DFT results

| formula | symmetry | system | experiment | functional | remark | result |
|---|---|---|---|---|---|---|
| AuThN | P4/nmm | - | - | r2SCAN meta-GGA | - | bulk modulus 95 GPa |
| triclinic Ga1 Na3 O4 | P-1, #2 | - | - | r2SCAN meta-GGA | - | ΔE_f -1.5 eV atom⁻¹ |
| monoclinic Al2 Ca1 O4 | P21/m, #11 | - | - | derived from the study of a defect (r2SCAN, against HSE06's band edges), and from the study of self-trapping (r2SCAN, with the carrier's self-interaction removed) | - | hole-to-proton replacement energy -0.83 eV |
| monoclinic Al1 Ca1 Ge1 O6 Sm1 | Pc, #7 | - | - | r2SCAN meta-GGA | - | modulus of rigidity (G) 117 GPa; Young's modulus E 295 GPa |
| rhombohedral Al1 O3 Y1 | R-3c, #167 | - | - | r2SCAN meta-GGA | without LO-TO splitting | highest phonon wavenumber at q = 0 (without LO–TO splitting) 778 1/cm |
| K11Pt4(HSO3)4(SO3)4Br2Cl7 | P1 | no spin | - | r2SCAN meta-GGA | - | ΔE_f -1.5 eV atom⁻¹ |
| rhombohedral Ni1 O4 Rb1 V1 | R-3, #148 | - | - | r2SCAN+U | - | magnetization M 0.0 μB/atom |
| triclinic Cl8 Ge1 H8 S8 Zn7 | P1, #1 | - | - | r2SCAN meta-GGA | - | STH level depth 2.38 eV; self-trapping energy E_ST of a hole 1.05 eV |
| hexagonal Cu1 Si1 Tb1 | P63/mmc, #194 | N_i | - | r2SCAN meta-GGA | in a cell of 18 atoms | E_b of one added N atom 1.17 eV; volume occupied by a single inserted N atom 5.7 Å³ |
| PbCu15Zn8GaSn7S32 | P1 | - | - | r2SCANh | - | magnetization M 0.0 μB/atom |
| tetragonal Fe1 Pa1 Ru2 | I4/mmm, #139 | - | - | r2SCAN meta-GGA | - | mean atomic volume 16 Å³ per atom |
| monoclinic Al1 N4 P1 Zn2 | Pc, #7 | (110) facet | - | r2SCAN meta-GGA | may be polar | surface energy γ 1.8 J/m^2 |
| LiPd2Si | Fm-3m | (331) surface | - | r2SCAN meta-GGA | - | surface energy γ 1.1 J/m^2 |
| rhombohedral Hf3 Zn5 | R-3m, #166 | - | - | r2SCAN meta-GGA | - | mean atomic volume 17 Å³ per atom |
| monoclinic Al3 W1 | C2/m, #12 | (001) facet | - | r2SCAN meta-GGA | - | work function 4.0 eV |
| orthorhombic Ge1 K2 Mg1 | Cmcm, #63 | - | - | r2SCANh | - | computed VBM–CBM gap 0.5 eV |
| triclinic Mo15 O47 Pt1 | P1, #1 | - | - | r2SCAN meta-GGA | - | mean atomic volume 14 Å³ per atom |
| CaNi4B4 | P42/n | - | - | r2SCAN meta-GGA | - | magnetization M 0.0 μB/atom |
| ilmenite-type ZnSiO3 | - | - | - | HSE06+D3 | - | computed VBM–CBM gap 6.2 eV |
| monoclinic Al16 Cu1 Ga7 In8 O48 | P2, #3 | - | - | HSE06 hybrid DFT | - | mean atomic volume 12 Å³ per atom |
| tetragonal Au1 Mg2 Pt7 | P4/mmm, #123 | (113) facet | - | r2SCAN meta-GGA | - | work function 4.8 eV |
| Sc2TaCO2 | P63/mmc | (10-10) surface | - | r2SCAN meta-GGA | - | work function 3.0 eV |
| triclinic Br3 Ir1 P1 S4 Sb1 | P-1, #2 | Mg_Ir | - | the study of a defect (r2SCAN+rVV10, against HSE06's band edges, with one trapped carrier's self-interaction removed) | - | defect formation energy (DFE) with E_F at the center of the band gap, under defect-favoring growth conditions 0.37 eV |
| orthorhombic ordered BeTe0.25S0.75 | Pmn21, #31 | - | - | r2SCAN meta-GGA | - | magnetization M 0.0 μB/atom |
| rhombohedral Ag8 Ba2 Cd6 Pt3 | R-3m, #166 | (01-12) facet | - | r2SCAN meta-GGA | - | surface energy γ 0.8 J/m^2 |
| Pt2Ge | I4/mmm | (001) surface | - | RPBE | - | ΔE_C (RPBE) 2.62 eV; adsorption energy of CH3 calculated with the RPBE functional 0.34 eV; DFT-RPBE adsorption energy of atomic carbon minus that of CH3 2.28 eV |
| monoclinic Al4 Ge1 O8 | C2/m, #12 | - | Al4 Ge1 O8 (phase not stated): density 3.63 g/cm³ | HSE06 hybrid DFT | - | computed min. direct gap 6.05 eV; crystallographic density D_x 4.00 g/cm³; decomposition energy (negative if stable) 13 meV atom⁻¹ |
| monoclinic Ca3 Pb8 S14 Sr3 | Pm, #6 | - | - | derived from a search for surface states (r2SCAN+rVV10) | may differ on a face or cut of like energy | surface-to-bulk band gap ratio (semilocal DFT) 97 % |
| triclinic Cd1 F8 H16 In5 O16 Pb1 Tl1 | P-1, #2 | - | - | HSE06+D3 | - | computed VBM–CBM gap 3.3 eV |
| rhombohedral Ca1 Hg1 O2 | R-3m, #166 | - | - | HSE06 hybrid DFT | - | computed min. direct gap 4.25 eV; computed energy gap including spin-orbit interaction 3.73 eV |
| triclinic O47 Pd1 Sb32 | P1, #1 | - | - | r2SCANh | - | mean atomic volume 17 Å³ per atom |
| orthorhombic Ca1 K2 O4 Sn1 | Pbcm, #57 | (001) facet | - | r2SCAN+rVV10 | about 3.9 eV more on a face of like energy | semi-local DFT ionization potential (IP) 1.43 eV; electron affinity at the semilocal level -1.96 eV |